MACE-MPA-0 (machine-learned potential) predicts that Zr2MnCoSe2 (R3m) has a B0 of 162 GPa.